1. single Zr atom on freestanding monolayer 1H-TaS2 with an O_S substitutional defect in the upper face, adsorbed state for incidence from below: rev-vdW-DF2 Bader charge of Zr 1.56 e, Hirshfeld magnetic moment of Zr 0.00 μ_B, spin moment of the whole cell (N↑ − N↓) 0.0 μ_B, nearest-neighbour Zr–S distance 2.35 Å, nearest-neighbour Zr–Ta distance 3.12 Å
2. bare Si0.5Ge0.5(100), with buckled dimers (p(2×2)), Zr atom (bonded to 4 Cl, and to 2 Ge of the surface) of intact adsorbed ZrCl4, coverage 0.82 per nm²: r²SCAN on r²SCAN+rVV10 geometries (remark: one random arrangement of the alloy; less sure, as electrons probably drifted into a level that the hole pulls down) Bader charge on core-ionised Zr, counting the hole's positive charge 1.91 e, adsorbate Bader electron gain in the core-hole state (overstates charge transfer) 0.81
3. zircon-type ZrSiO4, nearest-neighbor La_Zr–P_Si pair, in the q = 0 charge state: DFT-r2SCAN Bader charge on a single Zr atom at 4.5 Å from the defect centre 2.75 e, mean Bader charge on 2 O atoms at 4.5 Å from the defect centre -1.48 e, Bader charge on a single Si atom at 4.6 Å from the defect centre 3.19 e
4. Al3Ni2 (space group P-3m1, No. 164), Zr_Al defect, most stable of the symmetry-inequivalent sites: DFT-r2SCAN Bader charge on Zr 1.49 e, local magnetic moment on Zr 0 μ_B, defect relaxation volume 10.0 Å^3, shortest Zr-Ni interatomic distance 2.47 Å, shortest Zr-Al interatomic distance 2.85 Å